First-principles data

barium silver silicide BaAg₂Si (R3m)
functional: r2SCAN+rVV10
enthalpy of formation: -0.2 eV/atom

Ta-Co-Al compound Ta₄CoAl₃ (Cm)
functional: PET-OMat-S (machine-learned potential)
enthalpy of formation: -0.1 eV/atom